Calculated properties

With PBEsol on HSE06 geometries, we obtain for a zirconium–magnesium defect pair (Zr_Hf–Mg_Hf) in monoclinic HfO2 (P21/c, no. 14) (charge -1, spin 1/2, about C1 symmetry, nucleus: Zr with 7 O at 1.97 to 2.32 Å, part of the defect, 4.33 Å from the atom with the most spin) (remark: this charge is never the stable one) a quadrupole coupling eQVzz/h of ⁹¹Zr of -24.3 MHz and a net spin on the atom (in its Voronoi cell) of 0.000 electrons.

With r2SCAN on HSE06 geometries, we obtain for a vacancy–lanthanum defect pair (Va_O–La_Zr) in monoclinic ZrO2 (charge +2, spin 1/2, on the O site with 3 Zr at a mean 2.09 Å, about C1 symmetry, nucleus: Zr with 6 O at 1.98 to 2.15 Å, 2.15 Å from the atom with the most spin) a quadrupole coupling eQVzz/h of ⁹¹Zr of 53.1 MHz and a net spin on the atom (in its Voronoi cell) of -0.022 electrons.

Calculations on Al on Zr's site next to W on Hf's site in HfZrO4 (Pc) (polar orthorhombic phase, Hf and Zr in alternate (001) planes, charge +2, spin 1/2, about C1 symmetry, nucleus: Zr with 7 O at 2.06 to 2.30 Å, 3.64 Å from the atom with the most spin) with DD-PBE0 on HSE06 geometries yield a quadrupole coupling eQVzz/h of ⁹¹Zr of -17.5 MHz and a net spin on the atom (in its Voronoi cell) of -0.001 electrons.

Calculations on P on Si's site next to a vacancy of O in ZrSiO4 (I41/amd) (charge 0, spin 1/2, about Cs symmetry, nucleus: Zr with 7 O at 2.12 to 2.28 Å, 3.67 Å from the atom with the most spin) with hybrid DFT (HSE06) (remark: not checked against measurements) yield a quadrupole coupling eQVzz/h of ⁹¹Zr of -48.6 MHz and a field-gradient asymmetry η of 0.01.